Calculated properties

| formula | symmetry | system | theory | result | experimental value |
|---|---|---|---|---|---|
| Fe4Ni5Ge3 | Imm2 | - | r2SCAN meta-GGA | theoretical density 8.70 g/cm³; cohesive energy (E_coh) 4.61 eV per atom; DOS at EF 0.552 per eV per atom | - |
| K4Sb3AsO12 | R-3m | - | r2SCAN meta-GGA | theoretical density 4.75 g/cm³; ΔE vs. competing phases 93 meV per atom; cohesive energy (E_coh) 4.08 eV per atom | - |
| chromium oxide (CrO) | P4/mbm | - | r2SCAN+U | theoretical density 5.08 g/cm³; ΔE vs. competing phases 156 meV per atom | - |
| ytterbium scandium arsenide (YbScAs) | I4/mmm | - | r2SCAN meta-GGA | theoretical density 7.09 g/cm³; ΔE vs. competing phases 21 meV per atom; cohesive energy (E_coh) 4.11 eV per atom; DOS at EF 0.65 per eV per atom | - |
| KCu2F6 | Ima2 | - | r2SCAN+rVV10 | theoretical density 3.64 g/cm³; cohesive energy (E_coh) 3.72 eV per atom; DOS at EF 0.131 per eV per atom | - |
| Br1 Cl2 Cr1 Cs1 | Cc | - | r2SCAN+rVV10 | theoretical density 3.99 g/cm³; ΔE vs. competing phases 7 meV per atom; cohesive energy (E_coh) 3.47 eV per atom | - |
| intermetallic Lu2Mg3Sn3 | P4/mmm | - | r2SCAN meta-GGA | theoretical density 6.27 g/cm³; cohesive energy (E_coh) 3.28 eV per atom; DOS at EF 0.43 per eV per atom | - |
| Mn2Ni4AlSn | P4/mmm | - | r2SCAN meta-GGA | theoretical density 7.93 g/cm³; ΔE vs. competing phases 15 meV per atom; cohesive energy (E_coh) 4.35 eV per atom; DOS at EF 0.47 per eV per atom | - |
| F2 Mn1 Ni1 O2 | Cmmm | - | r2SCAN+rVV10 | theoretical density 5.13 g/cm³; cohesive energy (E_coh) 4.73 eV per atom | - |
| manganese zirconium vanadium oxide (MnZrV2O8) | P2 | - | r2SCAN+U | theoretical density 4.98 g/cm³; ΔE vs. competing phases 52 meV per atom | - |
| TlLuS2 | P-3m1 | - | r2SCAN meta-GGA | theoretical density 7.26 g/cm³; ΔE vs. competing phases 34 meV per atom; cohesive energy (E_coh) 4.73 eV per atom | - |
| ZrRh | Cmcm | - | r2SCAN meta-GGA | theoretical density 8.95 g/cm³; ΔE vs. competing phases 21 meV per atom; cohesive energy (E_coh) 6.42 eV per atom; DOS at EF 0.70 per eV per atom | - |
| potassium lanthanum tantalum oxide (KLa2TaO6) | P2_1/c | - | DFT (PBE) | theoretical density 6.02 g/cm³; ΔE vs. competing phases 22 meV per atom; cohesive energy (E_coh) 6.64 eV per atom | - |
| Cl5 H1 Mn2 Rb2 | P4/mmm | - | r2SCAN+U+rVV10 | theoretical density 3.30 g/cm³; ΔE vs. competing phases 23 meV per atom | - |
| lithium aluminum vanadium oxide (LiAlV4O6) | C2/m | - | r2SCAN+U | theoretical density 4.89 g/cm³; ΔE vs. competing phases 43 meV per atom | - |
| chromium hafnium sulfide (CrHfS3) | Pna2_1 | - | r2SCAN meta-GGA | theoretical density 5.60 g/cm³; ΔE vs. competing phases 127 meV per atom; cohesive energy (E_coh) 5.06 eV per atom | - |
| La3Au4Si4 | P-4m2 | - | r2SCAN meta-GGA | theoretical density 9.19 g/cm³; ΔE vs. competing phases 7 meV per atom; cohesive energy (E_coh) 4.85 eV per atom; DOS at EF 0.40 per eV per atom | - |
| Ca1 F1 Li1 O1 | P4/nmm | - | r2SCAN meta-GGA | theoretical density 3.08 g/cm³; cohesive energy (E_coh) 4.78 eV per atom | - |
| H4 O3 P2 | C2 | - | r2SCAN+D4 | theoretical density 1.81 g/cm³; ΔE vs. competing phases 125 meV per atom | - |
| Ba1 C1 S3 | Pnma | - | DFT (PBE) | theoretical density 3.13 g/cm³; ΔE vs. competing phases 126 meV per atom; cohesive energy (E_coh) 4.53 eV per atom | - |
| Cs2 N2 Si1 | C2/m | - | r2SCAN+rVV10 | theoretical density 4.71 g/cm³; ΔE vs. competing phases -26 meV per atom; cohesive energy (E_coh) 3.90 eV per atom | - |
| Cs3YBr6 | P21/c | - | r2SCAN+rVV10 | theoretical density 3.81 g/cm³; ΔE vs. competing phases 44 meV per atom; cohesive energy (E_coh) 3.68 eV per atom | - |
| Rb3NiO2(O2)2 | P-1 | - | r2SCAN+U | theoretical density 3.45 g/cm³; ΔE vs. competing phases 24 meV per atom | - |
| intermetallic Hf2Ti2Ag3 | I4/mmm | spin polarisation off | r2SCAN meta-GGA | theoretical density 10.00 g/cm³; cohesive energy (E_coh) 4.44 eV per atom; DOS at EF 0.52 per eV per atom | - |
| orthorhombic Mo2NiB2 | - | - | r2SCAN meta-GGA | theoretical density 8.85 g/cm³; cohesive energy (E_coh) 6.16 eV per atom; DOS at EF 0.35 per eV per atom | density = 8.4 g/cm³ |
| rock-salt CsCl | - | - | optB86b-vdW | theoretical density 3.38 g/cm³ | density = 3.23 g/cm³ (halite type, high-temperature phase) |
| intermetallic Ca7Mg | Fm-3m | - | r2SCAN meta-GGA | theoretical density 1.57 g/cm³; ΔE vs. competing phases 47 meV per atom; cohesive energy (E_coh) 2.01 eV per atom; DOS at EF 1.16 per eV per atom | - |
| CsBaBi | F-43m | - | DFT (PBE) | theoretical density 4.74 g/cm³; cohesive energy (E_coh) 2.30 eV per atom | - |
| Cs2AgHgCl6 | P42/mnm | - | r2SCAN+rVV10 | theoretical density 4.60 g/cm³; ΔE vs. competing phases 11 meV per atom; cohesive energy (E_coh) 2.78 eV per atom; DOS at EF 0.29 per eV per atom | - |
| Ca2SiO4 | P-3m1 | - | r2SCAN meta-GGA | theoretical density 2.93 g/cm³; cohesive energy (E_coh) 6.11 eV per atom | density = 2.96 g/cm³ (α, 1773 K, X-ray powder diffraction) |
| bismuth cadmium iron oxide (Bi2CdFeO6) | R3 | - | r2SCAN meta-GGA | theoretical density 8.29 g/cm³; ΔE vs. competing phases 67 meV per atom; cohesive energy (E_coh) 4.00 eV per atom | - |
| sodium gold antimonide (Na5AuSb2) | Pmma | - | r2SCAN+rVV10 | theoretical density 4.35 g/cm³; ΔE vs. competing phases 55 meV per atom; cohesive energy (E_coh) 2.36 eV per atom | - |